gas-phase dissociation Sc(OMe)3⁺ → Sc(OMe)2 + OCH3⁺ (rearranged)
functional: ωB97M-V//ωB97X-D3(BJ)
remark: not checked against measurements
ΔE of dissociation at 0 K: 3.11 eV

amorphous phase of In-Ga-Zn-O with 1:1:2 cation stoichiometry, H atom (neighbours Zn at 1.65 Å (which has 3 O), Zn at 1.69 Å (3 O); nearest O at 2.69 and 2.83 Å) at an O vacancy holding one H (charge -1; as H on metal; the missing O was bonded to 1 In, 1 Ga and 2 Zn; nearest metals Zn at 1.9 Å, Zn at 1.9 Å, In at 2.5 Å, Ga at 2.9 Å and In at 3.4 Å)
functional: LAK on r2SCAN geometries
remark: such values missed their lab check, which had only other elements; a learned potential made the glass; it may ionize in a larger cell; metals trap two of the electrons, and in HSE06 such forms are almost never as stable as charge +1; includes a lasting rearrangement of the glass
nuclear quadrupole coupling constant C_Q of ²H: 0.062 MHz
η (EFG): 0.55

HfCp(NMe2)3 adsorbed on Si(100)-(2×1), with one H on each dimer atom, 0.85 intact molecules per nm²
functional: HSE06-D3//r2SCAN+rVV10
remark: not checked against measurements
ΔE_ads (negative means binding): -0.79 eV

zinc-blende AlAs, interstitial K atom (K_i)
functional: r2SCAN
shortest K–Al bond length, q = +1: 2.69 Å

wurtzite GaN (No. 186), F incorporated on the N sublattice (F_N), M_tot = 1 μ_B at q = +1, M_tot = 0 μ_B at q = 0
functional: r2SCAN + one-dimensional multiphonon theory with HSE06 coupling
remark: one charge is never the lowest (negative U); near or past the s-wave limit, so it only shows fast capture; such values missed their lab check badly, and real capture can be far faster
direct nonradiative multiphonon electron capture cross section at room temperature, initial charge state +1: 1.9e-13 cm²

isolated slab with 4 metal-atom layers built from bulk ferroelectric Pca21 ZrO2 in the (011) orientation, polarized along c, with F⁻ adsorbates on the positive surface and fluorine substituted for oxygen on the negative, each at a coverage of 1 per 38 Å²
functional: LDA on r2SCAN+rVV10 geometries
remark: not checked against measurements; rough, as the bare film leaves this phase
reaction energy ΔEr of the bare film with HF, releasing H2O, per pair of charges placed on the faces (negative if exothermic): -1.702 eV

Ag–Ir pair (neutral atoms, isolated), most stable electronic state found
functional: scalar-relativistic r2SCAN
highest occupied molecular orbital (HOMO) energy at r = 1.5 Å: -4.25 eV
highest occupied molecular orbital (HOMO) energy at r = 1.6 Å: -4.42 eV
highest occupied molecular orbital (HOMO) energy at r = 1.8 Å: -4.50 eV
highest occupied molecular orbital (HOMO) energy at r = 2 Å: -4.57 eV
highest occupied molecular orbital (HOMO) energy at r = 2.2 Å: -4.65 eV
highest occupied molecular orbital (HOMO) energy at r = 2.4 Å: -4.55 eV

gaseous SiH2FBr, name: bromofluorosilane
functional: CCSD(T)//ωB97X-D3(BJ)
remark: not checked against measurements
EA_ad: 0.04 eV
vertical detachment energy of the anion: 2.34 eV

the reaction cyclo[C(CHCH2)CHCHCHCHCH]* → cyclo[C(CHCH)CHCHCHCHCH]* + H* on Mo(110)
functional: harmonic transition-state theory on optB88-vdW//rev-vdW-DF2
remark: the same calculation in rev-vdW-DF2 missed its lab check on barriers
200 °C forward rate constant, log10(k/s⁻¹): 7.5
300 °C forward rate constant, log10(k/s⁻¹): 8.5
400 °C forward rate constant, log10(k/s⁻¹): 9.3
log10 of the backward rate constant in site⁻¹ s⁻¹ at 300 °C and unit coverages: 5.3
log10 γ at 300 °C, γ = reaction probability per gas-surface collision: 0.0

Cu solute at the Σ9(221)[1-10] STGB in fcc Ir, solute concentration at the boundary of 1 atom/0.89 nm²
functional: r2SCAN
remark: not checked against measurements
solute energy at the fracture surface, left in place after cleavage, relative to substitutional solution in bulk Ir (negative = segregates): -0.47 eV

gas-phase reaction Ru(MeCp)(dmpd) + H2 → Ru(MeCp)H + Hdmpd, dmpd: 2,4-dimethylpentadienyl
functional: transition-state theory on ωB97M-V//PBE0-D3(BJ)
remark: not checked against measurements; the saddle lies below the separated products; unsure, as CCSD(T) disagrees; oxidative addition wasn't searched
common logarithm of the pseudo-unimolecular rate constant in s⁻¹ at 200 °C with the co-reactant at 100 Pa: -17.2
common logarithm of the pseudo-unimolecular rate constant in s⁻¹ at 300 °C with the co-reactant at 100 Pa: -13.6
common logarithm of the pseudo-unimolecular rate constant in s⁻¹ at 400 °C with the co-reactant at 100 Pa: -11.0

atomic phosphorus adsorbed on Al-terminated RuAl(100)
functional: r2SCAN+rVV10//rev-vdW-DF2
remark: the same calculation in rev-vdW-DF2 missed its lab check
formation energy referenced to gas-phase PH3 and H2: -1.30 eV

atomic Si adsorbed on Ni/Si-terminated NiSi(111)
functional: r2SCAN+rVV10//rev-vdW-DF2
remark: the same calculation in rev-vdW-DF2 missed its lab check
formation energy referenced to gas-phase SiH4 and H2: -0.79 eV

the reactant complex of the gas-phase reaction SiCl3(CH2CH2CH3) + Si(OH)2(OSiH3)2 → Si(OH)(OSiH3)2(OSiCl2(CH2CH2CH3)) + HCl, singlet; second reactant: a molecular model of a geminal silanol; surface modeled: silica
functional: ωB97X-D3(BJ)
Si-Cl bond length (bond that breaks during the reaction): 2.05 Å
silicon-chlorine bond order from Mayer analysis for the bond that the reaction breaks: 1.14
H-O bond length (bond that breaks during the reaction): 0.96 Å
hydrogen-oxygen bond order from Mayer analysis for the bond that the reaction breaks: 0.92
r_Si–O (bond formed during the reaction): 4.32 Å
Mayer bond order (MBO) of the Si–O bond created during the reaction: 0.00

WSi2 (No. 139), (102)-oriented surface, outer planes as cut: Si/W/Si/Si at depths of 0.0/0.4/0.8/1.2 Å, axes: 3.2 × 3.2 × 7.9 Å
functional: optB88-vdW//rev-vdW-DF2
remark: not checked against measurements
electron work function: 4.9 eV
observed: WSi2 (I4/mmm): work function = 4.7 eV (300 K)

tetragonal (P42/nmc) Hf0.5Zr0.5O2 with Be on 3.12% of the cation sites and compensating vacancies on 1.56% of the O sites, clamped to the polar phase's (111) plane at +2% biaxial strain, in its own lowest orientation, one quasi-random Zr16Hf15BeO63 cell
functional: PBEsol
remark: not checked against measurements; the tetragonal cell is distorted, and is tetragonal only on average
mean optical dielectric constant: 5.22

L12 NbZn3, r²SCAN geometry
functional: PBEsol + Boltzmann transport with a constant mean free path
remark: the same calculation in r2SCAN missed its lab check; the mean Hall coefficient's sign depends on the scattering that is assumed
low-field ordinary Hall constant at 295 K (positive if hole-like): 0.524 ×10⁻¹⁰ m³/C

ZnTe (No. 216), anti-phase boundary on the (110) plane, after in-plane rigid-body translation from the ideal structure, 3% compressive strain normal to the plane, including work against the constant stress
functional: HSE06 on r2SCAN geometries
remark: not checked against measurements
planar fault energy: 1281 mJ/m²

methylated a-SiO2 representing SiOCH, with surface densities of 2.8 nm⁻² for Si-CH3 and 1.4 nm⁻² for OH, reaction O-H* + SiMe3(NHSiMe3) → O-SiMe3* + SiMe3(NH2) (SiMe3(NHSiMe3) = hexamethyldisilazane), surface cell area 1.45 nm²
functional: optB88-vdW//r2SCAN+rVV10
remark: not checked against measurements; one patch of a glass that a learned potential made; the slab may have a lower form
reaction energy to the adsorbed products, relative to the separated reactants: -1.51 eV
reaction energy between isolated reactants and isolated products: -0.92 eV
desorption energy E_des of the gas-phase product: 0.60 eV

the gas-phase ligand exchange NbF5 + SiH3N(CH3)2 → Nb(N(CH3)2)F4 + SiH3F
functional: ωB97M-V//ωB97X-D3(BJ)
remark: not checked against measurements
H(products) − H(reactants) at 298 K: -35.1 kJ/mol
ΔG of reaction at 100 °C and 1 bar: -35.2 kJ/mol
ΔG of reaction at 200 °C and 1 bar: -34.7 kJ/mol
ΔG of reaction at 300 °C and 1 bar: -34.1 kJ/mol
ΔG of reaction at 400 °C and 1 bar: -33.5 kJ/mol

Kr–Rb pair (neutral atoms, isolated), lowest potential curve found, separated-atom asymptote set to zero
functional: scalar-relativistic PBE0
remark: not checked against measurements
interaction energy at a separation of 1.3 Å: 68.55 eV
interaction energy at a separation of 1.4 Å: 50.09 eV
interaction energy at a separation of 1.5 Å: 36.99 eV
interaction energy at a separation of 1.6 Å: 27.16 eV
interaction energy at a separation of 1.8 Å: 14.68 eV
interaction energy at a separation of 2 Å: 7.861 eV

N–Si bond cleavage in SiN* to form N* and Si* on Ni-terminated δ-Ni2Si(100) (axis convention b < a < c)
functional: harmonic transition-state theory on r2SCAN+rVV10//rev-vdW-DF2
remark: the same calculation in rev-vdW-DF2 missed its lab check on barriers
200 °C forward rate constant, log10(k/s⁻¹): 1.9
300 °C forward rate constant, log10(k/s⁻¹): 3.8
400 °C forward rate constant, log10(k/s⁻¹): 5.1

bare (0001) face of beta-Si3N4, surface Si atom (bonded to 3 N, and to Cl of the adsorbate; 0.2 Å below the adsorbate-free surface's top heavy atom) beside the adsorbed product of the step HfCl3* → HfCl2* + Cl* (earlier: HfCl4 dissociates at its bond to Cl), surface concentration Γ = 0.67 nm⁻²
functional: r2SCAN+rVV10
remark: the surface is metastable, as it has a lower form; the product may have lower forms
smallest bonded Si–N distance: 1.63 Å
maximum Si–N bond length: 1.79 Å
r(Si_surf–Cl_ads): 2.05 Å

lone niobium atom on a free-standing one-layer 1H-WSe2 membrane with one missing Se atom in the top face
functional: rev-vdW-DF2 on r2SCAN+rVV10 geometries
remark: not checked against measurements; the top is a crossing of two electronic states; from below, a trap on the path costs more to leave; assumes that the spin changes freely
out-of-plane diffusion barrier across the sheet from the top side, from the landing site: 3.95 eV
Ea for penetration of the sheet from below, from the landing site: 1.58 eV